Computed values

Q: What does DFT (PBEsol) give for cadmium germanium phosphide in R3m ((0001) in-plane biaxial strain of -3%)?
A: The unit cell dimension a is 3.890 Å, the lattice parameter c is 20.06 Å, the theoretical density is 4.679 g/cm3, the nearest-neighbor distance averaged over all atoms is 2.340 Å, the shortest Ge–neighbor distance in the first coordination shell is 2.242 Å and the longest center-to-vertex distance in the Ge coordination polyhedron is 2.436 Å.
As measured, unstrained CdGeP2 (chalcopyrite, I-42d) has a density of 4.48 g/cm³.

Q: What does DFT (PBEsol) give for Ta3Re7 in P3m1 (external pressure of 6 GPa)?
A: The unit cell dimension a is 2.758 Å, the lattice parameter c is 23.18 Å, the theoretical density is 20.07 g/cm3, the nearest-neighbor distance averaged over all atoms is 2.699 Å, the shortest Re–neighbor distance in the first coordination shell is 2.653 Å and the longest center-to-vertex distance in the Re coordination polyhedron is 2.909 Å.

Q: What does DFT (PBEsol) give for potassium hexachlorostannate in Fm-3m (external pressure of 1 GPa)?
A: The unit cell dimension a is 9.757 Å, the theoretical density is 2.929 g/cm3, the nearest-neighbor distance averaged over all atoms is 2.658 Å and the mean bond length between the Sn site and its 6 nearest neighbours is 2.431 Å.
Measurements on K2SnCl6 (cubic, Fm-3m) at ambient pressure find a = 10 Å and a density of 2.71 g/cm³.

Q: What does DFT (PBEsol) give for silver fluoride in Pm-3m?
A: The unit cell dimension a is 2.953 Å, the theoretical density is 8.182 g/cm3, the nearest-neighbor distance averaged over all atoms is 2.557 Å, the shortest F–neighbor distance in the first coordination shell is 2.557 Å and the longest center-to-vertex distance in the F coordination polyhedron is 2.557 Å.
As measured, AgF (Fm-3m) has a density of 7.076 g/cm³ (293 K).

Task: estimate the DFT (PBEsol) result for Ag3In3SnSb in Pmm2.
Answer: unit cell dimension a 4.382 Å, b lattice parameter 5.970 Å, lattice parameter c 7.036 Å, theoretical density 8.196 g/cm3 and nearest-neighbor distance averaged over all atoms 2.894 Å

Q: What does DFT (PBEsol) give for CaMgOS in R3m (at 5 GPa)?
A: The unit cell dimension a is 3.456 Å, the lattice parameter c is 17.05 Å, the theoretical density is 3.176 g/cm3, the nearest-neighbor distance averaged over all atoms is 2.367 Å, the shortest Mg–neighbor distance in the first coordination shell is 2.327 Å and the longest center-to-vertex distance in the Mg coordination polyhedron is 2.457 Å.

Task: estimate the DFT (PBEsol) result for SrTaSbO6 in F-43m.
Answer: unit cell dimension a 7.876 Å, theoretical density 6.611 g/cm3 and nearest-neighbor distance averaged over all atoms 2.058 Å

Q: What does DFT (PBEsol) give for InCoO3 in P4mm (external pressure of 6 GPa)?
A: The unit cell dimension a is 3.587 Å, the lattice parameter c is 4.002 Å, the theoretical density is 7.152 g/cm3, the nearest-neighbor distance averaged over all atoms is 1.894 Å and the mean bond length between the In site and its 4 nearest neighbours is 2.242 Å.

Task: estimate the DFT (PBE) result for Sn5Si9 in R3m.
Answer: unit cell dimension a 4.170 Å, lattice parameter c 71.59 Å, theoretical density 3.910 g/cm3, nearest-neighbor distance averaged over all atoms 2.475 Å, shortest Si–neighbor distance in the first coordination shell 2.351 Å and longest center-to-vertex distance in the Si coordination polyhedron 2.630 Å

Task: estimate the DFT (PBE) result for Cs2NaInF6 in Fm-3m.
Answer: unit cell dimension a 9.089 Å, theoretical density 4.579 g/cm3 and nearest-neighbor distance averaged over all atoms 2.370 Å
In experiments on Cs2NaInF6 (Fm-3m), a = 8.905 Å (K2NaCrF6 type, Guinier powder X-ray diffraction) and the density is 4.87 g/cm³ (K2NaCrF6 type, X-ray density).

Task: estimate the r2SCAN meta-GGA result for SrLaCuO4 in I4mm ((001) in-plane biaxial strain of +1.5%).
Answer: unit cell dimension a 3.902 Å, lattice parameter c 12.28 Å, theoretical density 6.292 g/cm3, nearest-neighbor distance averaged over all atoms 2.103 Å, shortest La–neighbor distance in the first coordination shell 2.340 Å and longest center-to-vertex distance in the La coordination polyhedron 2.774 Å

Q: What does DFT (PBEsol) give for Ti2AlS4 in Fd-3m (at 9 GPa)?
A: The unit cell dimension a is 9.756 Å, the theoretical density is 3.590 g/cm3 and the nearest-neighbor distance averaged over all atoms is 2.244 Å.